Crystal, System, Theory, Remark, Shortest lattice constant [Å], Middle lattice constant [Å], Longest lattice constant [Å], Volume per formula unit [Å³], Largest displacement from an ideal site [Å]
Ga/P co-substituted anatase TiO2 with 1 Ga and 1 P on the Ti sublattice per 16 f.u., "lowest-energy configuration found, zero stress, space group P1", r2SCAN+rVV10, not checked against measurements, 3.724, 3.805, 9.626, 34.10, 0.61